Crystal	Space group	Method	Remark	Result
zincblende SnC	-	DFT (PBEsol)	-	Poisson's ratio (Hill average) 0.232; Vickers hardness (empirical estimate) 13.26 GPa; longitudinal speed of sound in a polycrystal 6.078 km/s; transverse speed of sound in a polycrystal 3.592 km/s; elastic Debye temperature 470.7 K
ScAl₂B₃N₆	Amm2, #38	PBE+D3(BJ)	doubtful	mean electron effective mass 0.64 electron masses